crystal; symmetry; system; functional; remark; birefringence (extraordinary less ordinary index)
Al6P5As; P3m1; -; PBEsol; -; -0.002
KHSe; R3m, No. 160; -; PBEsol; doubtful; -0.063
CaBiO3; R3, No. 146; external pressure of 10 GPa; r²SCAN+D3(BJ)-ATM; doubtful; -0.017
Cs2ThBr6; P-3m1, No. 164; -; PBEsol; doubtful: two programs disagree under PBEsol; -0.035
BaSrAuAs; F-43m, No. 216; -; EV93; -; 0.000
Rb6OTe2; Fm-3m, No. 225; fixed Cs6OTe2 cell; N12; -; 0.000
Y2VAsO8; I-4m2, No. 119; -; PBEsol; -; 0.182
YPdAs; F-43m; -; EV93; -; 0.000
Rb2SrOsO6; Fm-3m, No. 225; -; LDA; -; 0.000
anatase-type TaNO; -; -; r2SCAN; doubtful: two programs disagree under PBEsol; -0.058
InScMo2O8; P-3m1, No. 164; -; PBEsol; doubtful: two programs disagree under PBEsol; -0.123
ZnSnTeO6; P312, No. 149; -; PBEsol; doubtful: two programs disagree under PBEsol; -0.147